Simulation summary

Compound	System	Method	Remark	ΔE$_{B}$(Zn 1s, initial state) with respect to the pristine-film Zn average [eV]	Initial-state ΔBE(Zn 1s) vs. the same atom without the defect [eV]
amorphous Ga-Zn oxide (Ga:Zn = 1:2)	Zn atom (bonded to 4 O; 3.04 Å from the defect) at an O vacancy holding one H (charge +1; as H on metal; the missing O was bonded to 1 Ga and 3 Zn; nearest metals Ga at 1.8 Å, Zn at 1.9 Å, Zn at 2.4 Å, Zn at 3.0 Å and Zn at 3.2 Å)	r²SCAN	not checked against measurements; a learned potential made the glass; without the cell's charged background, about 0.2 eV higher per unit of positive charge; with the core hole its sign may differ	0.32	0.05
InGaZnO$_{4}$ quenched into the amorphous state at 3 K ps⁻¹	Zn atom (bonded to 4 O; to 5 O without the defect; 3.64 Å from the defect) at interstitial H (charge -1; as a hydroxyl; nearest metals Ga at 2.6 Å, Ga at 2.6 Å, Zn at 3.1 Å, Zn at 3.1 Å and Zn at 3.2 Å)	r²SCAN	not checked against measurements; a learned potential made the glass; metals trap two of the electrons, and in HSE06 such forms are almost never as stable as charge +1; includes a lasting rearrangement of the glass; without the cell's charged background, about 0.2 eV higher per unit of positive charge; with the core hole its sign may differ	0.71	0.78
amorphous Ga-Zn oxide (Ga:Zn = 1:5)	Zn atom (bonded to 4 O; 2.73 Å from the defect) at an O vacancy holding one H (charge -1; as H on metal; the missing O was bonded to 1 Ga and 2 Zn; nearest metals Zn at 1.8 Å, Zn at 2.1 Å, Zn at 2.7 Å, Zn at 2.7 Å and Ga at 2.9 Å)	r²SCAN	not checked against measurements; a learned potential made the glass; metals trap two of the electrons, and in HSE06 such forms are almost never as stable as charge +1; without the cell's charged background, about 0.2 eV higher per unit of positive charge; with the core hole its sign may differ	-0.41	0.26
amorphous In-Zn oxide (In:Zn = 1:1)	Zn atom (bonded to 4 O; 3.97 Å from the defect) at interstitial H (charge +1; as a hydroxyl; nearest metals Zn at 2.4 Å, Zn at 2.6 Å, In at 2.6 Å, In at 2.8 Å and In at 3.0 Å)	r²SCAN	not checked against measurements; a learned potential made the glass; without the cell's charged background, about 0.2 eV higher per unit of positive charge; with the core hole its sign may differ	0.10	-0.05